Simulation summary

According to DFT (r2SCAN), La2Ni3Ge (lanthanum nickel germanide) [P-6m2] has a nearest neighbours (Ni–Ge) of 2.38 Å, a nearest neighbours (Ni–Ni) of 2.38 Å and a nearest neighbours (La–Ni) of 3.11 Å.
At the hybrid DFT (HSE06) level, HgSnF6 (mercury tin fluoride) [R-3] shows a calculated least direct gap of 4.51 eV, a calculated band gap with spin-orbit coupling of 4.37 eV and a calculated least direct gap with spin-orbit coupling of 4.37 eV.
At the DFT (r2SCAN) level, Zr2FeCo [P4/mmm] shows a nearest neighbours (Zr–Co) of 2.77 Å and a nearest neighbours (Zr–Fe) of 2.77 Å.
According to r2SCAN+rVV10, Sb4AsTe7 [P-3m1] has a unscreened plasma energy of free electrons of 2.13 eV, a least unscreened plasma energy over polarisations of 1.46 eV, a lowest plasmon of 16.89 eV, a plasmonic quality −ε1/ε2 at 633 nm of 0.38, a sunlight absorbed by an opaque piece of 28 % and a daylight through a 10 nm film of 9 %.